Task: estimate the DFT (r2SCAN) result for Li2Pt (P6/mmm).
Answer: bulk modulus 73 GPa

Task: estimate the r2SCAN+rVV10 result for half-Heusler ScAuSn (F-43m).
Answer: bulk modulus 105 GPa

Q: What does r2SCAN+rVV10 give for V2MoO8 (P2_1/m)?
A: The bulk modulus is 91 GPa.

Task: estimate the r2SCAN+U result for Lu2CoCrO6 (P2_1/c).
Answer: bulk modulus 212 GPa

Q: What does DFT (r2SCAN) give for Sr3Al2O5Cl2 (I4/mmm) (nonmagnetic calculation)?
A: The bulk modulus is 61 GPa.

Task: estimate the DFT (r2SCAN) result for LiSc2TaC2 (P6_3/mmc) (nonmagnetic calculation).
Answer: bulk modulus 73 GPa

Q: What does DFT-PBE give for Ru4Pt5Pb (Cmmm)?
A: The bulk modulus is 215 GPa.

Q: What does r2SCAN+U give for BeAlMoO4 (Pnma)?
A: The bulk modulus is 218 GPa.

Q: What does DFT (r2SCAN) give for TaRe2B6 (R-3m) (no spin)?
A: The bulk modulus is 329 GPa.

Task: estimate the DFT (r2SCAN) result for YOsB (Pnma) (nonmagnetic calculation).
Answer: bulk modulus 98 GPa

Task: estimate the DFT (r2SCAN) result for SrBeGe (P6_3/mmc).
Answer: bulk modulus 57 GPa

Task: estimate the DFT-PBE result for Zr2Ga7Ge (Imm2) (nonmagnetic calculation).
Answer: bulk modulus 85 GPa

Task: estimate the r2SCAN+rVV10 result for TlSbO3 (P-31c).
Answer: bulk modulus 43 GPa

Task: estimate the DFT (r2SCAN) result for antiperovskite MgCo3C (Pm-3m).
Answer: bulk modulus 183 GPa

Task: estimate the DFT (r2SCAN) result for Sc3Ni2ZnAl3 (P-62m).
Answer: bulk modulus 107 GPa

Q: What does DFT (r2SCAN) give for NiPd3 (R-3m)?
A: The bulk modulus is 182 GPa.